DFT results

trigonal ordered Cd₀.₂Zn₀.₈Te (space group No. 156), conduction electrons / r²SCAN + SOC / Seebeck coefficient at 300 K (doping 1e+18 per cm³) -223 μV/K / Seebeck coefficient at 300 K (doping 1e+19 per cm³) -79 μV/K / Seebeck coefficient at 300 K (doping 1e+20 per cm³) -39 μV/K
trigonal BaIr₂O₆ (space group No. 162) / r²SCAN / percent change of axes for 1 percent of volume (a) 0.12 / percent change of axes for 1 percent of volume (c) 0.75
triclinic SrBi₆O₄(PO₄)₄ (space group No. 2), conduction electrons / HSE06 + SOC / Seebeck coefficient at 600 K (doping 1e+18 per cm³) -726 μV/K / Seebeck coefficient at 600 K (doping 1e+19 per cm³) -527 μV/K / Seebeck coefficient at 600 K (doping 1e+20 per cm³) -329 μV/K / Seebeck coefficient at 600 K (doping 1e+21 per cm³) -127 μV/K
NdCrS3 (space group Pnma) / r²SCAN and PBEsol+U / electronic permittivity 12.0 / ionic permittivity 9.00 / refractive index 3.47 / birefringence 0.361 / reflectance below the gap 0.305 / electronic polarisability 18.0 Å³ per formula unit
rhombohedral CrP₂Se₆ (space group No. 146), for T = 600 K / r²SCAN+rVV10 / frequency below which heat is carried (50%) 35 cm-1 / frequency below which heat is carried (90%) 92 cm-1
orthorhombic Dy₂OS₂ (space group No. 62), for T = 600 K / r²SCAN / median free path (heat carriers) 20 nm / median speed (heat carriers) 2.2 km/s / median lifetime (heat carriers) 8.2 ps
hexagonal SrGaSbO (space group No. 186), for T = 300 K / r²SCAN / cubic forces at classical thermal displacements percent of harmonic 20 / four phonon percent of heat carrying phonons scattering 9 / tunnelling percent of conductivity 1
monoclinic C₁₀H₂₄BrN₂NaO₅ (space group No. 5), conduction electrons / r²SCAN + SOC (remark: The electrons are so heavy that they may hop rather than move in bands, which the calculation assumes) / Seebeck coefficient at 600 K (doping 1e+18 per cm³) -765 μV/K / Seebeck coefficient at 600 K (doping 1e+19 per cm³) -566 μV/K / Seebeck coefficient at 600 K (doping 1e+20 per cm³) -367 μV/K / Seebeck coefficient at 600 K (doping 1e+21 per cm³) -162 μV/K